formula & space group & system & method & remark & E$_{f}$ [eV] \\
\hline
Co$_{4}$Ni$_{3}$Ag & P2/m & neutral Ag-on-Co antisite (AgCo) (next to 4 Ag, 6 Co and 2 Ni), 32-site supercell, all Δμ = 0 relative to the elemental phases & r2SCAN meta-GGA & - & 0.9 \\
WNi$_{2}$ & P6/mmm & neutral interstitial C atom (C$_\text{i}$), 36-atom cell, Ni-rich growth conditions & HSE06 hybrid DFT & doubtful: it includes the strain energy of another functional's geometry & 0.0 \\
Ga$_{3}$AlP$_{2}$As$_{2}$ & Fmm2 & neutral vacancy on the Ga sublattice (VGa) (site 1 of 2), 32-site supercell, all Δμ = 0 relative to the elemental phases & HSE06 hybrid DFT & doubtful: it includes the strain energy of another functional's geometry & 4.9 \\
GaBPSb & P3m1 & neutral Sb-on-B antisite (SbB), 36-site supercell, all Δμ = 0 relative to the elemental phases & DFT-LDA & doubtful: it includes the strain energy of another functional's geometry & 2.0 \\
Sc$_{2}$IrCo$_{3}$ & R-3m & neutral vacancy on the Sc sublattice (VSc), 24-site supercell, all Δμ = 0 relative to the elemental phases & HSE06 hybrid DFT & doubtful: it includes the strain energy of another functional's geometry & -8.3 \\
SnGe$_{3}$ & R3m & neutral vacancy on the Sn sublattice (VSn) (site 2 of 2), 32-atom cell, Ge-rich growth conditions & OFR2 & doubtful: it includes the strain energy of another functional's geometry & 2.7 \\
AgAuSn & F-43m & neutral vacancy on the Sn sublattice (VSn), 24-site supercell, all Δμ = 0 relative to the elemental phases & MACE-MPA-0 (machine-learned potential) & - & 1.5 \\
BaTi$_{4}$O$_{6}$ & P4/mmm & neutral vacancy on the Ti sublattice (VTi) (5-fold site), 33-site supercell, all Δμ = 0 relative to the elemental phases & r2SCAN meta-GGA & - & 3.7 \\
IrCo$_{2}$Ni$_{2}$Al$_{5}$ & P4mm & neutral Co-on-Ir antisite (CoIr), 40-site supercell, all Δμ = 0 relative to the elemental phases & GGA-PBEsol & - & 0.6 \\
Cu2Sb-type MnAlGe & P4/nmm & neutral Al-on-Ge antisite, 24-atom cell, from the pure elements & GGA-PBEsol & - & 0.2 \\
CaPd2Ag4 & I4/mmm & neutral Ag vacancy, 28-atom cell, from the pure elements & MACE-MPA-0 (machine-learned potential) & - & 0.5 \\
Sr2Ir2GaSi & P4mm & neutral Ir vacancy, 24-atom cell, from the pure elements & GGA-PBEsol & - & 1.8 \\
Ti$_{2}$NbPd & P4/mmm & neutral vacancy on the Nb sublattice (VNb), 32-site supercell, all Δμ = 0 relative to the elemental phases & SevenNet-0 (machine-learned potential) & - & 2.1 \\
SnGe$_{6}$STe$_{6}$ & Cm & neutral vacancy on the Ge sublattice (VGe) (site 6 of 6), 42-site supercell, all Δμ = 0 relative to the elemental phases & r²SCAN+rVV10 & - & 0.2 \\
Y$_{2}$AuZn$_{5}$ & P2$_{1}$/m & neutral Y-on-Au antisite (YAu), 32-site supercell, all Δμ = 0 relative to the elemental phases & HSE06 hybrid DFT & doubtful: it includes the strain energy of another functional's geometry & 2.8 \\
Ti$_{2}$Pd$_{2}$GaBi & I-42d & neutral Ti-on-Pd antisite (TiPd), 24-site supercell, all Δμ = 0 relative to the elemental phases & r2SCAN meta-GGA & - & 2.9 \\